Within PBEsol, MgAu7Al2 in I4/mmm is found to have a bulk modulus of 126 GPa.